DFT results

| Crystal | Space group | Theory | Average nearest-neighbor distance at the 4-coordinate Sc site [Å] |
|---|---|---|---|
| Sc$_2$GaN$_3$ | Cm, #8 | PBEsol | 2.117 |